short-circuited CoSi₂(001)/Hf₀.₅Zr₀.₅O₂(001)/CoSi₂(001) capacitor with a ferroelectric Pca2_1 film and Si-terminated electrodes, 8 cation planes thick, ordered alloy, fluorite-type CoSi2 strained to fit the film, abrupt single-domain model, polarization counted from cubic fluorite, with 1/2 N added for each outermost cation at its top interface, polarized toward the top interface / r2SCAN+rVV10 (remark: the same calculation in HSE06 missed its lab check; the electrode is strained by up to 5.1%) / electron barrier (interface that the polarization points away from): 1.46 eV / electron barrier (interface that the polarization points toward): 0.99 eV / hole barrier (interface that the polarization points away from): 3.13 eV / hole barrier (interface that the polarization points toward): 3.60 eV
α-BeO, B incorporated on the Be sublattice adjacent to a missing Be atom, Cs-symmetric defect, net charge -1 / DFT (r2SCAN) / bond length B-O (the shortest at the defect): 1.418 Å / net spin moment: 0 μB
hydroxylated m-HfO₂(1̄11) with terminal and bridging OH coverages of 2.3 and 2.3 nm⁻², surface O atom (bonded to H and Hf, and to Al of the adsorbate; 0.4 Å above the adsorbate-free surface's top heavy atom) beside intact adsorbed AlHMe2, adsorbed at a surface density of 0.76 × 10¹⁴ per cm² / r2SCAN+rVV10 (remark: a bond of the surface opens) / bond length O-H: 0.96 Å / bond length O-Hf: 2.13 Å / bond length O-Al (to the adsorbate): 1.86 Å
CoAl(110)/Pca2_1-ZrO₂(001)/CoAl(110) heterostructure under short-circuit boundary conditions, 8 cation planes thick, CsCl-type CoAl strained to fit the film, abrupt single-domain model, polarization counted from cubic fluorite, polarized from bottom to top, with one O moved from the film's outermost layer into the electrode at the top interface, one per 80 Å², neutral cell / PBEsol with a finer k-mesh on r2SCAN+rVV10 geometries (remark: the same calculation in r2SCAN+rVV10 missed its lab check; the electrode is strained by up to 6.5%) / energy to move that O into the electrode: 2.49 eV
surface reaction SiH₃Cl* → SiH₂Cl* + H* on silicon-terminated CoSi₂(111) precovered with 1.3 iPr-amd/nm², 1.49 nm² cell, iPr-amd: N,N'-diisopropylacetamidinate / r2SCAN+rVV10//rev-vdW-DF2 (remark: not checked against measurements) / reaction energy (each species adsorbed separately): -1.35 eV
a Ga vacancy with added H near the interface of Al2O3 on As-terminated In0.5Ga0.5As(001), 5.4 Å into the In0.5Ga0.5As from interface 1, the upper As-terminated (001) face of In0.5Ga0.5As against Al2O3 / hybrid DFT (HSE06) (remark: one site in one model) / net spin moment (charge state +1): 1 μB / length of the H atom's shortest bond, to As (charge state +1): 1.523 Å / intrinsic atomic orbital (IAO) charge of the H atom (charge state +1): 0.01 e / largest Hirshfeld spin of one atom, on As (charge state +1): 0.26 μB
H diffusion in bulk Al / RPBE (remark: the same calculation in r2SCAN missed its lab check) / energy of the substitutional H above the most stable state of H there: 0.30 eV / energy of the interstitial H above the most stable state of H there: 0.00 eV
HfO₂/Si(001) interface, O atom (bonded to 2 Si at 1.66 to 1.67 Å with an angle of 142°; 1.7 Å from the defect's centre; 0.1 Å into the amorphous HfO2 from the interface) at a Si dangling bond (backed by two Si and one O) (charge 0; spin moment 1 μB; 0.5 Å into the Si from the interface) in a stack / HSE06 ΔSCF (remark: atoms' shifts narrowly missed their lab check; one small model of the interface; the mean of any spin-split line) / core-level O 1s binding-energy shift (relative to the mean line inside the amorphous HfO2 without the defect): 0.92 eV
wurtzite ZnO in P63mc, P on O's site, net spin 0 μB at charge +7 and 1 μB at charge +6 / DD-r2SCAN (remark: it has rearranged away from the named sites; the same atoms are lower as another defect; an unsure charge correction; from an extrapolated curve; such values missed their lab check) / relaxation energy (charge +6, from the geometry of charge +7): 1.18 eV
IrH(PF₃)₄* dissociation into IrH(PF₃)₃* and PF₃* on Ir(111) with 5.6 preadsorbed CO per nm², slab area 1.61 × 10⁻¹⁴ cm² per cell / optB88-vdW//rev-vdW-DF2 (remark: the same calculation in rev-vdW-DF2 missed its lab check on clean surfaces' barriers; an adsorbed state may be short-lived; no saddle was found on the path) / energy of the proposed path's top above the adsorbed reactant: 0.92 eV
Ge(100)-2×1 with both atoms of every dimer capped by a single H, reaction Ge-H* + MgCp2 → Ge-Mg(C5H5)* + CpH (ligand exchange on a hydrogen-ended surface), slab model with a 1.28 nm² lateral cell / ωB97M-V//r2SCAN+rVV10 (remark: not checked against measurements) / activation barrier (from the adsorbed state): 1.43 eV / transition-state energy (relative to the separated reactants): 0.84 eV / reverse barrier (from the adsorbed products): 1.02 eV / overall barrier (largest rise from any state to a later one, desorption included): 1.43 eV
(110)-oriented tungsten with 7.1 × 10¹⁴ chlorine atoms/cm² added to its bare surface, recoil ejection of WCl2 from the surface, kick along the outward normal to the group WCl2 as a whole with ligands that it shared with its neighbours, which has 10 W-W and 4 Cl-W bonds to the surface and whose W lies 1.93 Å below the highest atom, 0.85 nm² cell at 0 K / r2SCAN molecular dynamics (remark: not checked against measurements) / outward kinetic energy left to the WCl2 once it has escaped (estimated after a recoil of 11.87 eV): 0.21 eV / outward kinetic energy left to the WCl2 once it has escaped (estimated after a recoil of 17.65 eV): 6.07 eV
clean hexagonal La₂O₃(0001), ordered monolayer of the phosphonic acid C12H27O3P (R-PO(OH)2 → RPO3H* + H*, R = dodecyl, H* on a surface anion), 4.99 molecules/nm², 2 per cell / r2SCAN+rVV10 on rev-vdW-DF2 geometries (remark: this kind of calculation missed its lab check; such changes were mostly too negative; protons moved, so the layer isn't quite the equation's product; includes a rearrangement of the surface) / change in work function on coating (the step in the vacuum level, with no band bending): -0.06 eV
silicon-rich amorphous SiN:H containing 13 at.% hydrogen (modeled as Si₅₂N₅₆H₁₆), reaction Si-N + HCl → Si-Cl + H-N of one molecule with one Si-N bond, one site selected for a low TS, d(Si–N) = 1.76 Å, neighbors: 3 N + 1 Si (attacked Si), 3 Si (leaving N), ∠Si–N–Si = 106°, 117° from this bond / r2SCAN+rVV10 (remark: this method missed its lab check on reaction energies; the glass is a bond-switching model; the attacked bond doesn't fully break) / free energy of reaction (each gas at 1 bar, 25 °C): 0.22 eV / free energy of reaction (each gas at 1 bar, 400 °C): 0.82 eV / free energy of reaction (each gas at 1 bar, 900 °C): 1.58 eV
wurtzite Zn0.67Mg0.33O with Si on 4.17% of the cation sites and compensating vacancies on 4.17% of the cation sites, stress-free, one quasi-random Zn28Mg16Si2O48 cell / r2SCAN+rVV10 / density: 4.540 g/cm³ / effective polar phonon frequency (perpendicular to c): 426 cm-1 / effective polar phonon frequency (along c): 390 cm-1
Si3Ge (P-4m2) with In on 0.521% of the Si sites (1.9×10²⁰ cm⁻³), ordered alloy, periodic array of neutral dopants, site beside 2 Si and 2 Ge, at the undoped r2SCAN lattice, site symmetry mm2, no spin-orbit coupling / DFT (r2SCAN) (remark: the same calculation in HSE06 missed its lab check; another form is close in energy, and other methods may prefer it) / calculated change in the band gap (undoped host with as many holes in jellium): 0.004 eV / optical effective mass (undoped host with as many holes in jellium): 0.315 m_e / unscreened plasma energy (undoped host with as many holes in jellium): 0.908 eV
α-AlF₃ in R3̄c, Ag interstitial / DFT (r2SCAN) (remark: the spin is unsure; a lower state may be missing; the guest may have taken a host atom's site) / unpaired electrons (charge -1): 0.0
amorphous InGaO_x (In/Ga = 3/1), In atom (bonded to 5 O; 3.52 Å from the defect) at an O vacancy (charge +2; the missing O was bonded to 3 In and 1 Ga; nearest metals In at 2.1 Å, Ga at 2.4 Å, In at 2.5 Å, In at 2.7 Å and Ga at 3.3 Å) / DFT (r2SCAN) (remark: such values missed their lab check, which had only other elements; a learned potential made the glass) / quadrupole coupling C_Q of ¹¹⁵In: 163 MHz / field-gradient asymmetry η: 0.67
RuTi in Pm3̄m, Fe diffusion by exchange with a vacancy, substitutional on the Ti site, paired with a Ti vacancy, chemical potentials limited by the elemental phases or spontaneous vacancy formation, competing compounds neglected / PBEsol on r2SCAN geometries (remark: the same calculation in r2SCAN missed its lab check; an upper bound; diffusion in real samples may be far faster) / activation energy of diffusion with equilibrium vacancies (Ru-rich): 4.98 eV / activation energy of diffusion with equilibrium vacancies (Ti-rich): 6.49 eV
Si(100)-(2×1), with one OH and one H on each dimer, and every OH on the same side of the row, C atom (in a molecule with no bond to the surface; bonded to 3 C) of intact adsorbed benzaldehyde, coverage 0.85 per nm² / r2SCAN+rVV10 (remark: the surface is metastable, as it has a lower form; at best metastable, as a reacted form is lower) / shortest bond length C-C: 1.40 Å / longest bond length C-C: 1.45 Å / height above the adsorbate-free surface's top heavy atom: 2.0 Å
Nb in Im3̄m, Hf_Nb at the 1/2⟨111⟩ screw dislocation, 1/2⟨111⟩ dislocation, line along ⟨111⟩, one defect every 8.5 Å along the dislocation / DFT-PBEsol / distance from Hf to its nearest atom (at the core): 2.81 Å / Löwdin charge of Hf (at the core): -0.05 e / distance of its best site from the core's centre: 1.3 Å / excess Voronoi volume of its best site in the clean core: 2.8 %
S at the asymmetric 60° grain boundary (-9 3 4)/(-5 -1 20) in C11b MoSi2, lowest configuration found in the search, areal density 3.32 solute atoms/nm² / DFT-PBEsol (remark: not checked against measurements; the solute changed the boundary's structure; counted from an added atom in the bulk, though it's lower there on a host's site; may not be converged with the cell's size; a lower structure may exist) / segregation energy from an interstitial site in bulk MoSi2 (negative if bound) (mean per solute atom): -6.13 eV
SiMe2(NMe2)2 adsorbed on fluorinated bixbyite In2O3(111), with 3.4 bridging F per nm², intact molecule, surface coverage 0.56 nm^-2 / HSE06-D3//r2SCAN+rVV10 (remark: not checked against measurements; a bond of the surface opens) / adsorption energy (negative if bound): -1.43 eV
gaseous BF(NH3), name: amminefluoroboron / binary-encounter-Bethe (BEB) theory on G0W0 levels//ωB97X-D3(BJ) (remark: not checked against measurements) / total electron-impact ionization cross section at 70 eV: 6.30 Å² / total electron-impact ionization cross section at 100 eV: 6.27 Å² / total electron-impact ionization cross section at 200 eV: 5.18 Å² / total electron-impact ionization cross section at 500 eV: 3.15 Å² / total electron-impact ionization cross section at 1000 eV: 1.94 Å²